MgHfPt2Bi2 (I-42d, no. 122), (110) slab, slab thickness = 9.1 Å
functional: PET-OMat-S (machine-learned potential)
γ_surf: 0.9 J m⁻²

TiIr2 (C2/m), Pt substituting for Ir (next to 7 Ir and 5 Ti), 1 in 24
functional: HSE06
substitution energy: -0.3 eV

FrTlCl3 (R-3), Ba substituting for Fr, 1 in 6
functional: PBEsol
remark: doubtful: the result may have an error that comes from the set-up or the analysis
doped-site bond distance d_avg, averaged over the 12 nearest neighbours: 3.661 angstrom

MgNi4P2 (R-3m, no. 166), (11-20) slab, slab thickness = 9.4 Å
functional: r2SCAN
mean NN distance: 2.281 angstrom
vertical distance between the film's topmost and bottommost nuclei: 7.845 angstrom
minimum distance between any two atoms: 2.185 angstrom